Calculated properties

HfVCo2Si2 (Pmn2_1) was studied in WC, where its density of states within about 0.4 eV of the Fermi energy equals 0.790 states/eV per atom.

MnCo2Sn (P4/mmm) was studied in mBEEF, where its density of states within about 0.4 eV of the Fermi energy equals 0.650 states/eV per atom, its spin polarisation near the Fermi level equals -6.86 % and its maximum spin magnetic moment on a single atom equals 3.559 Bohr magnetons. In the lab, MnCo2Sn (L2_1, Fm-3m) shows an ordered moment of 4 μB (for Mn).

Ta2NbV3N6 (P-6) was studied in HSE, where its density of states within about 0.4 eV of the Fermi energy equals 0.153 states/eV per atom.

Within r²SCAN, an Ir_Co center in CoNi2Zn (I4/mmm) (1/8 substitution) is found to have a density of states within about 0.4 eV of the Fermi energy of 0.773 states/eV per atom, a spin polarisation near the Fermi level of -57.79 %, a net magnetic moment of the simulation cell (spin only) of 21.45 Bohr magnetons and a maximum spin magnetic moment on a single atom of 2.013 Bohr magnetons.

A V_Ni[0] center (12-fold site) in Ni6Zn2C (P4/mmm) (36-atom supercell) was studied in r²SCAN (remark: doubtful: the average over energy may be far from the value at the Fermi level itself, and can even change the other way), where its density of states within about 0.4 eV of the Fermi energy equals 0.611 states/eV per atom.

Within vdW-DF3-opt2, W5Mo7 (P2/m) is found to have a density of states within about 0.4 eV of the Fermi energy of 0.596 states/eV per atom.

Within HSE, a P_C center (site 3 of 7) in Hf2Ta3V2C7 (R3m) (P doping level: 14.3%) is found to have a density of states within about 0.4 eV of the Fermi energy of 0.324 states/eV per atom.

A Si_In center in La4InGa2 (R-3m) (1/4 substitution) was studied in N12-SX, where its density of states within about 0.4 eV of the Fermi energy equals 0.677 states/eV per atom.

A neutral Sn vacancy in Y6GaSn2 (P-62m) (27-atom cell) was studied in DFT-LDA, where its density of states within about 0.4 eV of the Fermi energy equals 1.438 states/eV per atom.

Within optB88-vdW, a Zr_Hf[0] center in HfZrAs2S2 (C2) (30-atom supercell) is found to have a density of states within about 0.4 eV of the Fermi energy of 0.185 states/eV per atom.

CuGeAsSe (R3m) was studied in GGA-PBEsol, where its density of states within about 0.4 eV of the Fermi energy equals 0.192 states/eV per atom.

Within HSE03, a Pt_Ni center (site 1 of 3) in Zr8Ni3Au (C222) (1/9 substitution) is found to have a density of states within about 0.4 eV of the Fermi energy of 0.937 states/eV per atom.